{"formula": "Ge7C", "sg": "Amm2", "xc": "DFT-PBE", "ΔEf [eV per atom]": 0.33}
{"formula": "orthorhombic VLaLiAs2", "sg": "Pmmm", "xc": "PET-OMat-S (machine-learned potential)", "ΔEf [eV per atom]": -0.69}
{"formula": "monoclinic In3Sc4N7", "sg": "C2/m", "xc": "DFT-r2SCAN", "ΔEf [eV per atom]": -1.19}
{"formula": "ZrPtSi2", "sg": "Pmc21", "xc": "DFT-PBEsol", "ΔEf [eV per atom]": -0.66}